H-substituted RhAl(110) (one Al replaced in the terminating Al/Rh plane), H sits at the side of the vacancy, whose formation is included; rev-vdW-DF2 (remark: this method missed its lab check on pure metals); substitution energy of H for Al, H from gaseous ½ H2, Al returned to solid Al 2.45 eV; segregation energy relative to the equivalent site 4.3 Å below the surface (negative if this site is favored) -0.39 eV
I in place of one Si atom 4.5 Å below the Si-terminated hexagonal MoSi2(10-11) surface; r2SCAN+rVV10 on rescaled rev-vdW-DF2 geometries (remark: the same calculation in rev-vdW-DF2 missed its lab check on pure metals); incorporation energy of I in place of Si (I supplied by gaseous HI minus ½ H2, displaced atom going to crystalline Si) 4.75 eV
Pd-doped Ru(10-10) (one substitutional dopant, site 3.0 Å below the surface); rev-vdW-DF2 (remark: this method missed its lab check on pure metals); substitution energy of Pd for Ru relative to bulk Pd and bulk Ru 0.60 eV; segregation energy relative to the equivalent site 4.6 Å below the surface (negative if this site is favored) 0.16 eV
Ir in place of one Ti atom 2.8 Å below the Si/Ti-terminated C54-TiSi2(131) surface, axes a < b < c; r2SCAN+rVV10 on rescaled rev-vdW-DF2 geometries (remark: the same calculation in rev-vdW-DF2 missed its lab check on pure metals); substitution energy of Ir for Ti relative to bulk Ir and bulk Ti 0.79 eV; segregation energy relative to the equivalent site 4.6 Å below the surface (negative if this site is favored) 0.32 eV